Computed values

crystal; symmetry; case; functional; remark; result
BiAuO2; No. 99; -; PBE+D4+U; doubtful; D(E) averaged from about 0.2 eV below to about 0.2 eV above EF 0.140 states/eV per atom
LiBaP; P-62m; +1.6% biaxial strain in the (0001) plane; DFT-PBE; -; calculated minimum direct band gap 0.745 eV